Simulation summary

formula	case	theory	remark	segregation energy from a substitutional site in bulk NiAl (negative if bound) (most stable site) [eV]
Cl substituting for Al at the Σ5 (210)[001] symmetric tilt grain boundary in CsCl-type NiAl	one solute atom per 0.73 nm²	RPBE	not checked against measurements	-1.75